La3Os2O10 (#12)
functional: r²SCAN
crystal density: 8.04 g cm⁻³
formation energy with respect to competing phases: -32 meV atom⁻¹
energy of cohesion: 6.30 eV/atom

Sr2OTe (P4/nmm)
functional: r2SCAN+rVV10
crystal density: 4.94 g cm⁻³
formation energy with respect to competing phases: 1 meV atom⁻¹
energy of cohesion: 4.85 eV/atom

SbSiTe3 (#148)
functional: r2SCAN+rVV10
crystal density: 5.46 g cm⁻³
formation energy with respect to competing phases: -22 meV atom⁻¹
energy of cohesion: 3.16 eV/atom

Pr2NiO4 (I4/mmm)
functional: r2SCAN+U
crystal density: 7.28 g cm⁻³
formation energy with respect to competing phases: 22 meV atom⁻¹